DFT results

formula & system & functional & force on Si at 12.16 fs (positive back toward the surface) [eV/Å] & force on Si at 22.95 fs (positive back toward the surface) [eV/Å] & force on Si at 34.53 fs (positive back toward the surface) [eV/Å] & force on Si at 47.98 fs (positive back toward the surface) [eV/Å] & force on Si at 64.67 fs (positive back toward the surface) [eV/Å] & force on Si at 87.41 fs (positive back toward the surface) [eV/Å] \\
\hline
clean (100) surface of Si0.5Ge0.5 with a p(2×2) arrangement of buckled dimers & recoil ejection of Si from the surface, kick 50° from the outward normal at a random open azimuth to the Si atom, which has 3 Si-Ge bonds to the surface and lies 0.88 Å below the highest atom, 1.22 nm² cell at 0 K, one trajectory after a recoil of 7.029 eV & r2SCAN molecular dynamics & -0.24 & -0.17 & 1.79 & 1.86 & 1.06 & 0.46 \\